Within r2SCAN, Nb2MnSe4 (space group C2/m) (spins alternating (001) planes) is found to have a net moment of 0.00 μB/atom.
Within r2SCAN, CuAl2-type FeGe₂ (ε_[001] = -1.5%, uniaxial) is found to have a net moment of 0.56 μB/atom.